Simulation summary

CeTh3 (221) (Pm-3m)
functional: GGA-PBE
work function: 3.23 eV

ScNi2Ga (Fm-3m), (110) surface, no spin
functional: r²SCAN
work function: 3.91 eV

MoNi4 (110) (I4/m), spin-unpolarized
functional: r2SCAN+rVV10
work function: 4.63 eV

β-Mo2N (105)
functional: r²SCAN
work function: 3.83 eV
experiment: Mo2N (phase not stated): work function = 5.33 eV

SrIrBe2 (10-17) (R-3m)
functional: r²SCAN
work function: 2.91 eV

LuZrOs2 (311) (Fm-3m)
functional: r²SCAN
work function: 3.37 eV

ZrHg3 (111) (Pm-3m)
functional: GGA-PBE
work function: 4.08 eV

Th (211) (Fm-3m)
functional: GGA-PBE
work function: 3.31 eV
experiment: Th (Fm-3m): work function = 3.38 eV (thermionic emission)

Th5Sn3 (0001) (P6_3/mcm)
functional: GGA-PBE
work function: 3.04 eV

Ca4Al3Si3 (0001) (P-3m1)
functional: r²SCAN
work function: 2.98 eV

BaPd2 (121) (Imma)
functional: r2SCAN+rVV10
work function: 3.08 eV

PaB2 (11-20) (P6/mmm)
functional: GGA-PBE
work function: 3.27 eV

Ca6InSbO2 (211) (Fm-3m)
functional: r²SCAN
work function: 2.50 eV

NaCu2Se2 (103) (I4/mmm)
functional: GGA-PBE
work function: 4.81 eV

Mg3Ti2O5 (R-3m), (01-12) surface
functional: r²SCAN
work function: 2.71 eV

BaMg2Pb2 (001) (I4/mmm)
functional: r²SCAN
work function: 2.68 eV

LaCuSi (0001) (P6_3/mmc)
functional: r²SCAN
work function: 1.75 eV

Ca2ScNbSb2 (001) (P-4m2)
functional: r2SCAN+rVV10
work function: 2.38 eV

LiBaIr (11-20) (P6_3/mmc)
functional: GGA-PBE
work function: 2.36 eV

L12 ThRh3 (110)
functional: GGA-PBE
work function: 3.86 eV

LuAuSi (0001) (P-6m2)
functional: r2SCAN+rVV10
work function: 2.75 eV

MoP2 (010) (Cmc2_1)
functional: r²SCAN
work function: 4.88 eV

Ti5Rh4Bi2 (001) (I4/mmm)
functional: r2SCAN+rVV10
work function: 4.18 eV

BaTh2N3 (P-3m1), (01-12) surface
functional: GGA-PBE
work function: 2.00 eV

CaScAu2 (110) (Fm-3m)
functional: r2SCAN+rVV10
work function: 3.27 eV

Ni3As2Se2 (P-3m1), (0001) surface, no spin
functional: r²SCAN
work function: 5.27 eV

ThOs (010) (Cmcm)
functional: r2SCAN+rVV10
work function: 3.17 eV

CsIr2Pt2Ga4 (001) (P4/mmm)
functional: r2SCAN+rVV10
work function: 1.59 eV

AuGa (110) (Pnma)
functional: r²SCAN
work function: 4.46 eV

NaHf4Os3Au2 (001) (P4/mmm)
functional: r²SCAN
work function: 1.70 eV

KTh2PaAs4 (0001) (R-3m)
functional: r²SCAN
work function: 1.10 eV

PtBe (001) (P4/mmm)
functional: GGA-PBE
work function: 4.39 eV